The Au_{i} defect in orthorhombic HfO2 (space group Pca21) was studied in DFT-r2SCAN, where its shortest Au–O bond length, q = +4 equals 1.97 Å, its shortest Au–O bond length, q = +3 equals 1.95 Å, its shortest Au–O bond length, q = +1 equals 2.10 Å and its shortest Au–O bond length, q = -1 equals 2.43 Å.
Within DD-RSH-CAM, the Au_{i} defect in cubic Y2O3 (space group Ia-3) is found to have a shortest Au–O bond length, q = +5 of 1.99 Å, a shortest Au–O bond length, q = +4 of 2.01 Å, a shortest Au–O bond length, q = +3 of 2.01 Å and a shortest Au–O bond length, q = +1 of 2.00 Å.
The Au_{Zn} defect in ordered inverse spinel Zn2SnO4 (space group P4122) (Wyckoff position 4c, coordinated by 4 O at an average distance of 1.99 Å) was studied in DFT-r2SCAN, where its shortest Au–O bond length, q = -1 equals 2.00 Å and its displacement of Au from the lattice site in charge state -1 equals 0.74 Å.
Within DD-RSH-CAM, the Au_{i} defect in MgO is found to have a shortest Au–O bond length, q = +3 of 1.89 Å, a shortest Au–O bond length, q = +1 of 1.94 Å and a shortest Au–O bond length, q = 0 of 2.23 Å.
Within DFT-r2SCAN, interstitial Au in B-Ta2O5 (space group C2/c) is found to have a shortest Au–O bond length, q = +5 of 1.96 Å, a shortest Au–O bond length, q = +3 of 1.99 Å and a shortest Au–O bond length, q = +1 of 2.00 Å.
The Au_{Zr} defect in orthorhombic PbZrO3 was studied in DFT-HSE06, where its shortest Au–O bond length, q = +1 equals 2.00 Å, its displacement of Au from the lattice site in charge state +1 equals 0.10 Å, its shortest Au–O bond length, q = -1 equals 2.01 Å, its displacement of Au from the lattice site in charge state -1 equals 0.09 Å, its shortest Au–O bond length, q = -3 equals 2.00 Å and its displacement of Au from the lattice site in charge state -3 equals 1.12 Å.
Within DD-RSH-CAM, Au on Ti's site in rutile TiO2 (space group P42/mnm) is found to have a shortest Au–O bond length, q = -3 of 2.20 Å and a displacement of Au from the lattice site in charge state -3 of 0.00 Å.
The Au_{i} defect in tetragonal ZrO2 (space group P42/nmc) was studied in DFT-HSE06 (remark: the guest may have taken a host atom's site; this charge state isn't settled), where its shortest Au–O bond length, q = -1 equals 2.40 Å.